Calculated properties

PBE run on AuBiZr2O6 (P4/mmm), at 6 GPa finished: volume = 13.6 A^3/atom
PET-OMAD-S (machine-learned potential) run on ordered Hf0.5Zr0.25Ti0.25O2 (Pmm2), -1.5% uniaxial strain along [100] finished: volume = 13.2 A^3/atom